Formula & System & Method & Remark & Adsorption energy for molecular (undissociated) adsorption, negative if favorable [eV] \\
\hline
SiOCH, modeled as methylated amorphous SiO$_{2}$ with 2.8 Si-CH$_{3}$ and 1.4 OH per nm² & B2H6 adsorbed, lateral cell area: 1.45 nm² & r²SCAN+rVV10 & not checked against measurements; one patch of a glass that a learned potential made; the slab may have a lower form & -0.39 \\
a-HfO$_{2}$ with a surface OH coverage of 6.7 per nm² & H2O adsorbed on a full inhibitor layer of methanesulfonic acid (bound by MeSO3H + OH* → CH3SO3* + H2O; 4.2 per nm²), lateral cell area: 1.19 nm² & rev-vdW-DF2//r²SCAN+rVV10 & r2SCAN+rVV10 missed its lab check on layers' densities and losses; one patch of a glass that a learned potential made & -0.81 \\
amorphous Al$_{2}$O$_{3}$ slab with a coverage of 7.2 OH nm⁻², holding the O-Ru(PhEt)(Et-chd·H)* complex from addition of Ru(PhEt)(Et-chd) to O-H* & H2 adsorbed, lateral cell area: 1.11 nm² & optB88-vdW//r²SCAN+rVV10 & not checked against measurements; one patch of a glass that a learned potential made; the slab has a lower form & -0.15 \\
clean TiN(100) & (1-ethyl-1,4-cyclohexadiene)(ethylbenzene)ruthenium adsorbed on a full inhibitor layer of trimethoxy(propyl)silane (bound by Si(nPr)(OMe)3 → SiC5H13O2* + CH3O*; 1.7 per nm²), less one molecule per cell,, lateral cell area: 1.78 nm² & rev-vdW-DF2//r²SCAN+rVV10 & not checked against measurements & -0.94 \\
bare W(110) & trimethylaluminium adsorbed on a full inhibitor layer of (dimethylamino)trimethylsilane (bound by SiMe3(NMe2) → SiC5H14N* + ½ H2; 2.0 per nm²), 1.48 nm² cell & rev-vdW-DF2//r²SCAN+rVV10 & not checked against measurements & -0.44 \\
Ru(0001) (clean surface) & (diisopropylamino)silane adsorbed on a full inhibitor layer of (dimethylamino)trimethylsilane (bound by SiMe3(NMe2) → SiC5H14N* + ½ H2; 1.9 per nm²), lateral cell area: 1.57 nm² & r²SCAN+rVV10 & not checked against measurements & -0.55 \\
amorphous Si3N4 with 4.3 NH2 and 4.3 NH per nm² & dichlorodimethylsilane adsorbed, 1.16 nm² cell & rev-vdW-DF2//r²SCAN+rVV10 & not checked against measurements; one patch of a glass that a learned potential made; the slab has a lower form & -0.52 \\
Cu(111) (clean surface) & trichloro(propyl)silane adsorbed, lateral cell area: 0.88 nm² & RPBE//r²SCAN+rVV10 & not checked against measurements & 0.52 \\
hydroxylated monoclinic ZrO2(-111), with 4.5 bridging OH per nm² & bis(tert-butylimido)bis(dimethylamido)molybdenum adsorbed, 1.33 nm² cell & r²SCAN+rVV10 & not checked against measurements; includes a rearrangement of the surface & -2.23 \\
bare Mo(110) & MoO2Cl2 adsorbed on a full inhibitor layer of trichloro(propyl)silane (bound by Si(nPr)Cl3 → SiC3H7* + 3 Cl*; 2.0 per nm²), 1.54 nm² cell & r²SCAN+rVV10 & not checked against measurements; it binds more strongly between the inhibitors & -0.61 \\
amorphous InGaZnO4 with 6.9 OH per nm² & tricarbonyl(trimethylenemethane)ruthenium adsorbed on a full inhibitor layer of butanethiol (bound by BuSH + OH* → C4H9S* + H2O; 5.2 per nm²), less one molecule per cell,, 1.16 nm² cell & optB88-vdW//r²SCAN+rVV10 & not checked against measurements; one patch of a glass that a learned potential made; the slab has a lower form & -0.65 \\
amorphous TiO2 with 4.1 OH per nm² & HfCl4 adsorbed on a full inhibitor layer of butylphosphonic acid (bound by BuPO3H2 + OH* → PC4H10O3* + H2O; 3.4 per nm²), 1.46 nm² cell & optB88-vdW//r²SCAN+rVV10 & not checked against measurements; one patch of a glass that a learned potential made & -1.57 \\